Calculated properties

Within SG4, cubic InPt7 (space group Fm-3m) is found to have a mean density of states in a window of roughly ±0.4 eV centred on EF of 1.147 states/eV per atom.
A neutral Fe monovacancy (next to 6 Fe, 4 Ti and 4 Zr) in tetragonal Fe3Ti2Zr (space group P4/mmm) (54-atom cell) was studied in HSE06 (remark: doubtful), where its mean density of states in a window of roughly ±0.4 eV centred on EF equals 0.193 states/eV per atom.